Computed values

With DFT (PBEsol), we obtain for NiSn3 [No. 176] a cell volume per atom of 21.3 Å³ per atom. With DFT (PBEsol), we obtain for Al3PdRh2Zr3 [No. 189] a cell volume per atom of 17.0 Å³ per atom. With SevenNet-0 (machine-learned potential), we obtain for Ag8In [No. 139] a cell volume per atom of 18.5 Å³ per atom. With DFT (r2SCAN), we obtain for OSc2Zr [No. 65] a cell volume per atom of 17.6 Å³ per atom. With PET-OMat-S (machine-learned potential), we obtain for Mn3NiTa2 [No. 166] a cell volume per atom of 13.0 Å³ per atom. Calculations on rhodium dioxide [No. 205] with DFT (PBEsol) yield a cell volume per atom of 9.3 Å³ per atom. With DFT (r2SCAN), we obtain for Cu5Sc6Zn [No. 65] a cell volume per atom of 17.2 Å³ per atom. With PET-OMAD-S (machine-learned potential), we obtain for InIr2Nb2 [No. 127] a cell volume per atom of 17.2 Å³ per atom.